| Crystal | Space group | Method | Result |
|---|---|---|---|
| Cs2CuCl2F4 | I4/mmm, no. 139 | r2SCAN | field gradient Vzz (F) 10.4 ×10²¹ V/m²; field gradient's asymmetry (F) 0.26 |
| PbU2S5 | P21/c, no. 14 | r2SCAN | field gradient Vzz (Pb) -18.5 ×10²¹ V/m²; field gradient's asymmetry (Pb) 0.50 |
| Mg7Au2Sn | I4/mmm, no. 139 | r2SCAN | width of hyperbolic range 0.00 eV; mean interband ε2 from 800 to 2500 nm 29 |
| CaInGa | P-6m2, no. 187 | r2SCAN | colour CIELAB (L*) 86; colour CIELAB (a*) -1; colour CIELAB (b*) 3; colour CIELAB (C*) 3 |
| Mg2VN3 | Cmc21, no. 36 | HSE06 | computed band gap 3.06 eV |
| VMoNi | P4/nmm, no. 129 | r2SCAN | permittivity at 633 nm (ε1) 1.3; permittivity at 633 nm (ε2) 42 |
| Tl4GeSiSe6 | P1, no. 1 | r2SCAN+rVV10 | computed band gap 1.42 eV |
| La4Pt3Sn | Pmm2, no. 25 | r2SCAN | absorption of a small sphere in water (400 to 700 nm) 17 μm²/μm³; absorption of a small sphere in water (700 to 1350 nm) 6.5 μm²/μm³ |
| Zn9Mn3(PO4)8 | P-1, no. 2 | r2SCAN+U | mean Bader basin volume (Zn) 10.4 Å³; mean Bader basin volume (Mn) 10.3 Å³; mean Bader basin volume (P) 2.8 Å³; mean Bader basin volume (O) 15.4 Å³ |
| Nb4MoSi3 | I4/mcm | r2SCAN | interband ε2 (3 eV) 17; interband ε2 (5 eV) 12 |
| Cs3KAu2H6 | P-3m1, no. 164 | r2SCAN+rVV10 | nearest neighbours (Au–H) 1.72 Å; nearest neighbours (K–H) 2.70 Å; nearest neighbours (Cs–H) 2.93 Å |
| Cs3As2 | C2/c | r2SCAN+rVV10 | magnetisation 0.058 T; spin polarisation at Fermi level -100 % |
| Sr3ZnCoO6 | C2/c, no. 15 | r2SCAN+U | elastic constant (C11) 207 GPa; elastic constant (C12) 66.7 GPa; elastic constant (C13) 116 GPa; elastic constant (C22) 222 GPa; elastic constant (C23) 80.6 GPa; elastic constant (C33) 177 GPa |
| MnRhGe | Pnma | r2SCAN | resistivity times mean free path along worst axis 27.7 ×10⁻¹⁶ Ω m²; spin polarisation of current 53 % |
| Ru2ZnSi | Cmcm, no. 63 | r2SCAN | nearest neighbours (Ru–Si) 2.47 Å; nearest neighbours (Ru–Zn) 2.56 Å |
| LaRh4Ga6 | P-6m2, no. 187 | r2SCAN | reflectance (450 nm) 51 %; reflectance (550 nm) 60 %; reflectance (633 nm) 62 %; reflectance (650 nm) 62 % |